Computed values

Within RPBE//rev-vdW-DF2, the reaction Ti(N(CH3)2)Cl2* → TiCl2* + N(CH3)2* on N/Ti-terminated TiN(100) (remark: this method puts whole depositions too far uphill) is found to have a ΔE_rxn (species adsorbed separately) of 0.69 eV.